Q: What does GGA-PBEsol give for Ge₄SSeSn₄Te₆ (Pm) ((001) biaxial strain, ε = -2%)?
A: The volume is 26.5 Å3/atom.

Q: What does SevenNet-0 (machine-learned potential) give for orthorhombic MoAs (molybdenum monoarsenide) (Cmcm)?
A: The volume is 16.1 Å3/atom.